Simulation summary

* Ti$_3$Fe$_8$Sn (R3m, rhombohedral): r2SCAN magnetisation 1.10 T, spin polarisation at Fermi level -10 %
* EuCo$_2$Si$_2$ (I4/mmm, tetragonal): r2SCAN magnetisation 1.05 T, spin polarisation at Fermi level 47 %